First-principles data

According to r²SCAN, the neutral W vacancy (V<sub>W</sub>) in WMo<sub>3</sub>N<sub>4</sub> [P-3m1, #164] (32-atom host supercell) has an average outward movement of the atoms coordinating the defect site of -0.002 Å and a maximum host-atom displacement Δr<sub>max</sub> of 0.109 Å. According to PBE, the neutral Ge vacancy (V<sub>Ge</sub>) (next to 1 Si and 8 Ta) in Ta<sub>10</sub>Ge<sub>3</sub>Si<sub>3</sub> [Fmm2, #42] (32-atom host supercell) has a DOS near E<sub>F</sub> (about ±0.4 eV) of 0.371 states/eV per atom.